DFT results

formula	symmetry	system	theory	work function [eV]
palladium bismuth selenide Pd5BiSe2	-	Bi-site Sb (Sb_Bi) in a sheet, substituted fraction x = 1/4	HSE06	5.10
orthorhombic La-Au compound La2Au(001)	Pnma	t_film = 18.8 Å	r2SCAN+SOC	2.55